Computed values

## monoclinic Tl$_2$NbBr$_4$Cl$_2$ [#12]
r2SCAN+rVV10 results
effective hole mass along a direction 2° from the a axis: 2.3 m₀
m$_h$* along b: 4.2 m₀
effective mass of holes at 2° to the ab-plane normal: 14 m₀

## Cr3Cl5F [Cmmm]
r2SCAN+U+rVV10 results
NN Cr–F separation: 2.07 Å
NN Cr–Cl separation: 2.36 Å